tetragonal Ni2PtSi (#140) was studied in r2SCAN meta-GGA, where its states at the Fermi level per eV per atom of its element (Ni 3d) equals 0.35, its states at the Fermi level per eV per atom of its element (Pt 5d) equals 0.19 and its states at the Fermi level per eV per atom of its element (Si 3p) equals 0.074.
Within r2SCAN meta-GGA, orthorhombic Mo3Rh5 (#65) is found to have a formation energy of -0.17 eV/atom.
Ta2Ga3Al (C2/m) was studied in r2SCAN meta-GGA, where its resistivity times mean free path along worst axis equals 56.0 ×10⁻¹⁶ Ω m².
Within r2SCAN+U, triclinic SrLaCuOsO6 (#1) is found to have a formation energy of -2.28 eV/atom.
Within r2SCAN+rVV10, trigonal CsKAu2Te2 (#164) is found to have an electrons per atom (filled shells, Te 5s) of 1.8, a band centre from the Fermi level (filled shells, Te 5s) of -11.82 eV, an electrons per atom (filled shells, Te 5p) of 4.8 and a band centre from the Fermi level (filled shells, Te 5p) of -3.11 eV.
Within r2SCAN meta-GGA, orthorhombic CaLaRhPd (#38) is found to have an absorption of a small sphere in water (400 to 700 nm) of 16 μm²/μm³ and an absorption of a small sphere in water (700 to 1350 nm) of 5.1 μm²/μm³.
trigonal PdAlIrO6 (#163) was studied in r2SCAN meta-GGA, where its mean Bader basin volume (Pd) equals 11.5 Å³, its mean Bader basin volume (Al) equals 3.1 Å³, its mean Bader basin volume (Ir) equals 10.8 Å³ and its mean Bader basin volume (O) equals 10.7 Å³.
RbTl2BiBr6 (R3) was studied in r2SCAN+rVV10, where its volume equals 38.6 Å³/atom.
tetragonal Ag4Zn5 (#139) was studied in r2SCAN meta-GGA, where its mean Bader basin volume (Ag) equals 17.6 Å³ and its mean Bader basin volume (Zn) equals 13.7 Å³.
cubic Rb2MnI6 (#225) was studied in r2SCAN+U+rVV10, where its electrons per atom (filled shells, Rb 4p) equals 6.0, its band centre from the Fermi level (filled shells, Rb 4p) equals -10.28 eV, its electrons per atom (filled shells, Mn 3d) equals 5.3, its band centre from the Fermi level (filled shells, Mn 3d) equals -4.18 eV, its electrons per atom (filled shells, I 5p) equals 5.4 and its band centre from the Fermi level (filled shells, I 5p) equals -1.63 eV.
monoclinic KGaCr2O8 (#12) was studied in r2SCAN+SOC, where its r2SCAN gap with the coupling equals 2.63 eV.
tetragonal RaHgBr4 (#141) was studied in r2SCAN+rVV10, where its nearest neighbours (Hg–Br) equals 2.63 Å and its nearest neighbours (Ra–Br) equals 3.34 Å.
Within r2SCAN+U+rVV10, triclinic MnGe3Cl8 (#1) is found to have a mean spins with what they induce (Mn) of 5 μB.
Within r2SCAN meta-GGA, CePN3 (Cmcm) is found to have an electron mass (along c) of 16 m_e, an electron mass (along b) of 17 m_e and an electron mass (along a) of 24 m_e.
Within r2SCAN meta-GGA, tetragonal Pd4AgAl (#123) is found to have a field gradient Vzz (Ag) of -1.48 ×10²¹ V/m², a field gradient's asymmetry (Ag) of 0.00, a field gradient Vzz (Al) of -0.44 ×10²¹ V/m², a field gradient's asymmetry (Al) of 0.00, a quadrupole coupling size (Al) of 1.57 MHz and a highest NQR line (Al) of 0.472 MHz.
Within r2SCAN meta-GGA, monoclinic Mg2Ni7 (#12) is found to have an elastic constant (C46) of 17.4 GPa.